Simulation summary

- BaSrCuAsO (space group No. 6): HSE06 hybrid DFT mean distance from Ba to its 2 nearest neighbours 2.764 Å, mean distance from Sr to its 2 nearest neighbours 2.617 Å
- ordered Cd₀.₂₅Zn₀.₇₅S₀.₇₅Te₀.₂₅(010) slab (space group No. 8), 4.0 Å thin film: HSE12s electron affinity 2.91 eV
- Fe5Co6Al (space group Immm): DFT (PBEsol) volume 11.0 Å³ per atom
- CsCeCdSe₃ (space group No. 63), Rb_Cs defect, 1 of 6 replaced: DFT (PBEsol) net spin moment of the cell 6 μB, largest spin moment on one atom 0.970 μB
- UNi₂P₂(100) slab (space group No. 139), 7.4 Å thin film: DFT-LDA surface energy 2.28 J/m²
- MgSnAt₄ (space group No. 12): rVV10 energy of formation -0.79 eV per atom
- TiTa₆W (space group No. 200), Hf_Ti defect, 1 of 4 replaced: rMS-RPBEl (remark: doubtful: it includes the strain energy of another functional's geometry) substitution energy 0.44 eV
- RuRh₃(110) slab (space group No. 123), 5.7 Å thin film: r2SCAN meta-GGA mean distance to the nearest neighbour 2.614 Å, distance between the film's outermost nuclei 3.678 Å, shortest distance between two atoms 2.588 Å
- Fe₄PtPd₂Ni₃ (space group No. 99): DFT (PBEsol) net moment 1.37 μB per atom
- Hf₅RhSb₂ (space group No. 140): r2SCAN+SOC (remark: doubtful: it includes the strain energy of another functional's geometry) energy of formation -0.61 eV per atom
- TiAgZnIn(110) slab (space group No. 99), 8.4 Å thin film: HSEsol theoretical band gap 0.00 eV
- plumbic oxide (space group No. 87): rev-vdW-DF2 (remark: doubtful: it includes the strain energy of another functional's geometry) energy of formation -0.95 eV per atom [lab value: PbO2 (P42/mnm): formation enthalpy -66 kcal/mol (298 K)]
- Zr2CoSi (space group Pmc21), neutral Zr vacancy (next to 4 Co and 3 Si), 32-atom cell: HSEsol density of states within about 0.4 eV of the Fermi level 0.589 states/eV per atom
- ScNiSi₃(100) slab (space group No. 65), 7.6 Å thin film: BEEF-vdW (remark: doubtful: it includes the strain energy of another functional's geometry) surface energy 1.51 J/m²
- L12 MnPt3 (space group Pm-3m), (311) surface, 3.5 Å film: r2SCAN meta-GGA theoretical band gap 0.00 eV
- B3 magnesium selenide, Cr_Mg defect, 12.5% Cr doping: r2SCAN meta-GGA theoretical widest gap near the Fermi level 1.532 eV, theoretical gap between filled and empty levels 0.000 eV [lab value: undoped MgSe (zincblende, F-43m): band gap 4.0 eV]